* one indium atom adsorbed on a 1T-phase SnS2 monolayer: r2SCAN+rVV10 (remark: may depend on the cell and k-mesh) distance to the nearest S atom (at its lowest site) 2.91 Å, height above the clean surface's outermost atom (at its lowest site) 2.03 Å, Bader charge (at its lowest site) 0.70 e, magnitude of its Hirshfeld spin moment (at its lowest site) 0.00 μB
* a single Rh adatom on monolayer 1T-ZrS2: r2SCAN+rVV10 distance to the nearest S atom (at the easiest hop's saddle) 2.27 Å, height above the clean surface's outermost atom (at the easiest hop's saddle) 0.27 Å, Bader charge (at the easiest hop's saddle) 0.01 e, magnitude of its Hirshfeld spin moment (at the easiest hop's saddle) 0.69 μB